First-principles data

1. HgZnSSe [Cm]: PET-OMat-S (machine-learned potential) volume 25.1 Å³/atom
2. hexagonal KCaScF$_6$ [P$\bar{6}$, #174]: r2SCAN (remark: without LO-TO splitting) highest zone-center phonon frequency 442 cm-1
3. tetragonal Pb$_7$SnS$_8$ [P4/mmm, #123]: PBEsol lowest optical phonon at the zone centre (negative if imaginary) -78.63 cm⁻¹
4. cubic ordered V$_3$Al$_{0.5}$Ga$_{0.5}$ [Pm$\bar{3}$, #200]: r2SCAN density 6.168 g/cm³, lattice constant a 4.767 Å, mean distance from the Ga site to its 12 nearest neighbours 2.665 Å